Simulation summary

compound; system; functional; density of states within about 0.4 eV of the Fermi level [states/eV per atom]
A15 Nb3Si; bismuth replacing silicon (Bi_Si), 6.25% Bi substitution; DFT-PBEsol; 1.028